Computed values

r2SCAN meta-GGA gives a Co$_{3}$PdNi(001) slab in Cmcm, #63 (film 8.1 angstroms in thickness) an E$_{surf}$ of 1.93 J m⁻².